DFT results

| Formula | System | Theory | Remark | Result |
|---|---|---|---|---|
| Cl impurity at the Σ5 (310)[001] symmetric tilt grain boundary in face-centered cubic Cu | preferred segregation site, areal solute density 1/0.81 nm⁻² | r2SCAN meta-GGA | - | shortest Cl-Cu distance from the solute 2.23 Å; Bader charge of the Cl solute -0.62 e; Voronoi volume of the Cl solute 14.0 Å³ |
| Cl at the coincidence interface of Cu(111) with bcc Ta(110) | most stable site, one solute atom per 0.78 nm², matched at 14:10 surface cells, rotated by 10.2°, Ta strained by 3.1% and -2.7% | r2SCAN meta-GGA | an idealized interface, with no sites tried inside the Ta | shortest Cl-Cu distance from the solute 2.32 Å; shortest Cl-Ta distance from the solute 2.41 Å; Bader charge of the Cl solute -0.81 e; Voronoi volume of the Cl solute 14.5 Å³ |
| Cl solute at the CSL-matched Cu(111)‖Ti(0001) interface | most stable site, one solute atom per 0.66 nm², matched at 4:3 surface cells, rotated by 30°, Ti strained by -0.6% and -0.6% | r2SCAN meta-GGA | an idealized interface, with no sites tried inside the Ti; a lower, rearranged form isn't counted | shortest Cl-Cu distance from the solute 2.26 Å; shortest Cl-Ti distance from the solute 2.30 Å; Hirshfeld magnetic moment of the Cl solute 0.00 μB; Voronoi volume of the Cl solute 13.9 Å³ |